First-principles data

rev-vdW-DF2 gives CoI3 in C2/m, monoclinic (-1.6% [010] uniaxial strain) a volume of 30.2 Å³/atom.
rSCAN predicts that Cs2AgRhCl6 in Fm-3m has a volume of 26.2 Å³/atom.
GGA-PBEsol gives Mg2RuH6 in Fm-3m (-2% uniaxial strain along [111]) a volume of 7.8 Å³/atom.
r²SCAN gives MnCo7 in P-6m2, hexagonal (remark: doubtful) a volume of 11.1 Å³/atom.
r²SCAN+D4 gives CsCaP in P4/nmm, tetragonal a volume of 34.7 Å³/atom.
GGA-PBEsol predicts that Cd6LaSc in P4/mmm, tetragonal has a volume of 22.2 Å³/atom.
r²SCAN-L gives HfTiRhAu3 in P4mm a volume of 17.3 Å³/atom.
r²SCAN gives Mo2Si in I4/mcm, tetragonal a volume of 14.5 Å³/atom.
GGA-PBEsol gives Zr6FeCd5 in Immm, orthorhombic (under 2 GPa) a volume of 19.7 Å³/atom.
GGA-PBEsol predicts that CaTaNO2 in P4/mmm, tetragonal has a volume of 12.7 Å³/atom.
MACE-MPA-0 (machine-learned potential) gives Ni7AgIn4 in Imm2, orthorhombic (under 10 GPa) a volume of 13.8 Å³/atom.
PET-OMat-S (machine-learned potential) predicts that MnFe3Co2Pt4 in Pmm2, orthorhombic has a volume of 12.8 Å³/atom.